[r²SCAN] cubic perovskite BaSnO3: calculated band gap = 1.4 eV [observed: band gap 3.1 eV (perovskite)]